[DFT (r2SCAN)] β-Hf₂O(PO₄)₂: wavenumber of the most intense infrared band = 906 1/cm, I_IR of the strongest band = 2404 km/mol, IR intensity summed over all modes = 14484 km/mol, frequency of the highest polar LO mode = 1302 1/cm
[DFT (r2SCAN)] CaMg2S3 (space group P-3m1), at 600 K: cubic anharmonic force as a percentage of the harmonic force at classical thermal displacements = 26, percent of heat-carrying phonon scattering due to four-phonon processes = 25, percentage contribution of tunneling to thermal conductivity = 13